Computed values

| Compound | Space group | System | Theory | Volume per atom [Å^3/atom] |
|---|---|---|---|---|
| CdLaAu₂Zn₂ | P-3m1, trigonal | uniaxial [11-20] strain of +1.5% | r2SCAN | 20.8 |
| NbZn2Al | P4/mmm | - | LDA | 14.3 |